DFT results

r²SCAN run on Ca2TaO4 (Pbca), (001) surface finished: surface energy = 0.78 J/m²
r²SCAN run on AgPd7O12 (P2/m, #10), (001)-oriented surface finished: surface energy = 0.70 J/m²
r²SCAN+rVV10 run on Ba5B18 (P4/mmm, #123) finished: formation energy = -0.42 eV per atom
r²SCAN run on Sc3AuZn2N (Fd-3m, #227) finished: net magnetic moment = 0.00 μB per atom
r²SCAN run on Ca4SnO2 (Pnma) finished: bulk modulus = 41 GPa
r²SCAN run on Sc2HgB3 (P-3m1, #164), (0001)-oriented surface, slab: large finished: adsorption energy of O by r2SCAN = 1.61 eV
r²SCAN+U run on YFeSb2O6 (P-31c) finished: net magnetic moment = 0.00 μB per atom
r²SCAN run on ordered Ga0.5Al1.5O3 (P21, #4), (101)-oriented surface finished: surface energy = 1.86 J/m²
r²SCAN+rVV10 run on ordered Cs0.5K0.5Au (Pmmn, #59) finished: net magnetic moment = 0.00 μB per atom
HSE06 run on Li2CaLuMgGaN4 (P21/m, #11) finished: theoretical band gap = 3.14 eV
r²SCAN+rVV10 run on Ca3C16Cl2 (R-3m) finished: net magnetic moment = 0.00 μB per atom
r²SCAN run on HfPtGa (P-62c, #190) finished: bulk modulus = 179 GPa
r²SCAN+rVV10 run on LiGa5S8 (C2, #5) finished: formation energy = -0.92 eV per atom
r²SCAN run on BeAl2Ge2O8 (I41/acd, #142), (110)-oriented surface finished: surface energy = 1.49 J/m²
r²SCAN run on Ga2SbAsSe2 (P3m1) finished: bulk modulus = 19 GPa
r²SCANh run on Cs2Cd2O3 (C2/m, #12) finished: volume = 22.0 Å³ per atom
r²SCAN run on Ni2Si (P-62m, #189) finished: net magnetic moment = 0.00 μB per atom
r²SCAN run on Ni6Ag3Cd2In13 (P3m1) finished: density = 8.41 g/cm³, energy above competing phases = 41 meV/atom, cohesive energy = 3.03 eV/atom, states at Fermi level = 0.33 per eV per atom
r²SCAN+rVV10 run on ordered Cs0.5Li0.5Sn (P63/mmc, #194) finished: net magnetic moment = 0.00 μB per atom
r²SCAN+rVV10 run on Pd3PtAs8 (R-3, #148) finished: volume = 18.0 Å³ per atom
r²SCAN+rVV10 run on Ta3AsSe (I4mm) finished: volume = 18.3 Å³ per atom
r²SCAN run on Cu3PS4 (Pmn21, #31) finished: density = 4.24 g/cm³, energy above competing phases = -64 meV/atom, cohesive energy = 3.73 eV/atom
r²SCAN run on CaNiAs (Pnma, #62) finished: shear modulus = 53 GPa, Young's modulus = 133 GPa
r²SCAN run on BaSr2Fe2N4 (Pnnm) finished: density = 4.73 g/cm³, cohesive energy = 4.46 eV/atom
HSE06 run on molybdenite (MoS2) (P63/mmc, #194) finished: theoretical band gap = 1.47 eV
r²SCAN run on RbPd3GeSi (Ima2, #46) finished: density = 7.40 g/cm³, energy above competing phases = 53 meV/atom, cohesive energy = 4.08 eV/atom, states at Fermi level = 0.17 per eV per atom
the study of a defect (r²SCAN, against HSE06's band edges) run on Ba3Sr9Bi4I4Br8 (C2), interstitial H finished: defect's formation energy in mid-gap, under the growth that favours it = 1.20 eV
r²SCAN run on CoNi5Ge3 (P63/mcm), (10-11) surface finished: surface energy = 1.77 J/m²
HSE06 run on AgPSF2 (P21/c) finished: theoretical least direct gap = 4.25 eV
r²SCAN run on Cu2CdGe3S8 (P2, #3) finished: volume = 21.2 Å³ per atom
r²SCAN run on B2 HfNi (Pm-3m, #221), (110)-oriented surface, non-spin-polarized finished: work function = 3.91 eV
HSE06 run on BeSiN2 (Pmc21) finished: theoretical least direct gap = 7.02 eV, density = 3.28 g/cm³, energy above competing phases = -127 meV/atom [experiment: BeSiN2 (wurtzite, P63mc): density 3.12 g/cm³ (pycnometric)]